diamond (carbon), H_i-C_i associate, net spin 0 μB at charge +1 and 1 μB at charge 0 | HSE06 | ε(+/0) − Ev 1.09 eV | Ec − ε(+/0) 4.20 eV